Simulation summary

Formula & Symmetry & System & Functional & Result \\
\hline
wurtzite AlN & P63mc & Mo on Al's site, charge +2, spin 1/2, about Cs symmetry, nucleus: N with 1 Mo at 1.88 Å and 3 Al at 1.95 to 2.01 Å, 1.88 Å from the atom with the most spin & HSE06 & ¹⁴N isotropic hyperfine coupling constant -2.55 MHz; dipolar hyperfine coupling T of ¹⁴N (A∥ = A_iso + 2T) 1.70 MHz; ¹⁴N nuclear quadrupole coupling constant 0.52 MHz; η 0.83; integrated spin magnetization in the atom's Voronoi volume 0.017 electrons; l = 0 projected spin population in the atom's PAW sphere -0.001 electrons \\
hexagonal boron nitride & - & complex of a beryllium-on-boron substitution and a vacancy on the nitrogen sublattice, at the measured lattice, charge -1, spin 1/2, about C2v symmetry, nucleus: N with 3 B at 1.43 to 1.47 Å, 1.47 Å from the atom with the most spin, mean of 2 alike & DD-PBE0 on HSE06 geometries & ¹⁴N isotropic hyperfine coupling constant -3.09 MHz; dipolar hyperfine coupling T of ¹⁴N (A∥ = A_iso + 2T) 0.20 MHz; ¹⁴N nuclear quadrupole coupling constant 0.52 MHz; integrated spin magnetization in the atom's Voronoi volume 0.006 electrons \\
wurtzite GaN & P63mc & Ca on Ga's site next to interstitial H, charge +1, spin 1/2, about C1 symmetry, nucleus: N with 4 Ga at 1.92 to 1.96 Å, 2.92 Å from the atom with the most spin & DD-PBE0 on HSE06 geometries & ¹⁴N isotropic hyperfine coupling constant 2.84 MHz; dipolar hyperfine coupling T of ¹⁴N (A∥ = A_iso + 2T) 4.07 MHz; ¹⁴N nuclear quadrupole coupling constant 0.41 MHz; integrated spin magnetization in the atom's Voronoi volume 0.073 electrons \\